Simulation summary

r2SCAN on r2SCAN+rVV10 geometries run on vitreous LaAlO3, one Kr atom, at one cell's bottleneck, in a ring of 1 Al, 4 La and 5 O atoms, centred 1.32 Å from the nearest atom of the undisturbed glass, closest contact Kr to O 2.73 Å (remark: not checked against measurements; a learned potential made the glass; bonds of the glass change; a lower path may be missing; counted from a lower form of the glass) finished: bottleneck energy of the easiest diffusion path through the glass, relative to the most stable site = 3.95 eV
rev-vdW-DF2 on r2SCAN+rVV10 geometries run on Si40O70 model of amorphous SiOₓ with x = 1.75, one He atom, at one cell's bottleneck, in a ring of 7 Si and 7 O atoms, centred 2.07 Å from the nearest atom of the undisturbed glass, closest contact He to O 2.28 Å (remark: not checked against measurements; the glass is a bond-switching model; a structure isn't fully relaxed) finished: bottleneck energy of the easiest diffusion path through the glass, relative to the most stable site = 0.51 eV
r2SCAN+rVV10 run on amorphous La2Si2O7, one H2O molecule, at one cell's bottleneck, in a ring of 3 La, 1 Si and 4 O atoms, centred 1.66 Å from the nearest atom of the undisturbed glass, closest contact H to O 1.40 Å (remark: not checked against measurements; a learned potential made the glass; bonds of the glass change; for the intact gas, which may also react with the glass; a lower site may be missing) finished: bottleneck energy of the easiest diffusion path through the glass, relative to the most stable site = 1.70 eV